DFT results

According to DFT (r2SCAN), tetragonal BaSm2PtO5 in P4/mbm, tetragonal has a mass per unit volume of 8.94 g cm⁻³ and an E_compound − E_competing phases of -32 meV/atom.
At the DFT (r2SCAN) level, MoGeSi in P4/nmm shows a ratio of the second-largest to the largest principal plasma energy of 0.80, a solar absorptivity of a planar surface of 55 %, a visible light transmittance of a film 200 nm thick of 0.00 %, a plasmonic quality factor −ε1/ε2 at 555 nm of 0.00, a spectral reflectance at 555 nm of 48 % and an absolute reflectance anisotropy between polarizations at 555 nm of 10 points.